Calculated properties

- Ag8In7TcTe8Se8 [C2, #5]: HSEsol ρ_calc 6.04 g/cc, formation energy ΔE_cp relative to the most competing phases 87 meV per atom
- BaCa2I6 [P-31m]: r2SCAN K_0 18 GPa
- AlS [R-3m, #166]: r2SCAN+rVV10 STH level depth 0.83 eV, STH binding energy 0.15 eV
- Ca3Ga2P4 [C2/c, #15]: a fit to the RPA's screening (on r2SCAN's bands) inverse screening length 1.23 Å⁻¹